Simulation summary

Crystal & Space group & System & Functional & Work function φ [eV] \\
\hline
Zr3Au2Zn4 & C2/m & (001) surface, 7.0 Å film & PBEsol & 4.17 \\
In$_{2}$AuBaGe & I4mm & (100) surface plane, 4.7 Å film & r2SCAN & 3.63 \\
AuZr$_{8}$ & I4/mmm & (001) surface plane, 8.4 Å film & PBEsol & 3.67 \\
CrTiC & R3m & (11$\bar{2}$0) surface plane, 7.4 Å film & WC & 3.36 \\